Simulation summary

According to r²SCAN, tetragonal La4Ni3Sb8 (P-4m2, no. 115) has an average DOS within approximately ±0.4 eV of the Fermi level of 0.533 states/eV per atom.

According to GGA-PBEsol, neutral Hf_Co in tetragonal HfRh2Co (P4/mmm, no. 123) (32-atom host supercell) (remark: doubtful: it relaxed to a cell whose proportions differ from the given one's by over 8%) has an average DOS within approximately ±0.4 eV of the Fermi level of 1.007 states/eV per atom, a spin polarisation in the vicinity of the Fermi level of -14.23 %, a net spin magnetisation per cell of 4.5 μ_B and a largest atomic spin magnetic moment of 1.133 μ_B.

At the r2SCAN+SOC level, tetragonal Pd2AuGa2 (P4/mbm, no. 127) (remark: doubtful: it includes the strain energy of another functional's geometry) shows a heat of formation of -0.48 eV atom⁻¹.

At the PET-OMat-S (machine-learned potential) level, monoclinic Sc8P2As2BiSb3 (C2/m, no. 12) shows a bulk elastic modulus of 75 GPa.

At the LDA level, P_B in tetragonal W2B (I4/mcm, no. 140) (1/8 substitution) shows an average DOS within approximately ±0.4 eV of the Fermi level of 0.572 states/eV per atom.

According to MVS, CoCu (P3m1) has an average DOS within approximately ±0.4 eV of the Fermi level of 0.685 states/eV per atom, a spin polarisation in the vicinity of the Fermi level of -59.85 % and a largest atomic spin magnetic moment of 1.876 μ_B.

At the HISS level, trigonal HfZrVS6 (P312, no. 149) (remark: doubtful: the run may have ended in a false, metastable or unconverged electronic or spin state) shows an average DOS within approximately ±0.2 eV of the Fermi level of 0.331 states/eV per atom and a spin polarisation in the vicinity of the Fermi level of 63.78 %.

At the GGA-PBEsol level, the (010) face of monoclinic Sr2AgAl (P21/m, no. 11) (7.0 Å slab) shows a WF of 2.84 eV.